Calculated properties

- Sn5SiGe6 in P3m1, (11-20) plane strained biaxially by +3%, remaining dimensions unchanged: GGA-PBEsol calculated band gap 0.00 eV